First-principles data

With r²SCAN+rVV10, we obtain for a top Ti atom (originally bonded to 4 O and 2 F) carrying 2 I (the surface has 2 F fewer) on anatase TiO<sub>2</sub>(101) covered with 10.3 F per nm² (1.16 nm² cell) (remark: a state may be metastable) a Ti Bader charge of 2.12 e, a net Bader charge of all ligands of -0.71 e, a displacement of the Ti atom toward the vacuum of 0.16 Å, a shortest bond length between the Ti atom and the surface of 1.93 Å and a remaining back-bond count of the Ti atom to the surface of 4.